{"formula": "MoCl5 adsorbed on Mo/N-terminated β-Mo2N(001)", "xc": "detailed balance with unit sticking on r2SCAN+rVV10//rev-vdW-DF2", "remark": "the same calculation in rev-vdW-DF2 missed its lab check on binding energies; may include the slab's own magnetism", "log₁₀ of the desorption rate coefficient in s⁻¹ at 200 °C": -60.2, "log₁₀ of the desorption rate coefficient in s⁻¹ at 300 °C": -46.4, "log₁₀ of the desorption rate coefficient in s⁻¹ at 400 °C": -36.7}
{"formula": "interstitial H near the interfaces of Hf0.5Zr0.5O2 on an interfacial SiO2 layer on Si(001)", "case": "1.6 Å into the amorphous SiO2 from interface 1, the upper (001) face of Si against SiO2, bonded to 1 Si at charge +1, bonded to 1 Si at charge -1, Fermi level at the VBM of Si, against H2 molecules", "xc": "hybrid DFT (HSE06)", "remark": "one site in one model; probably a metastable form; not converged with the cell's size; not checked against measurements", "defect formation energy in charge state +1 [eV]": 0.86}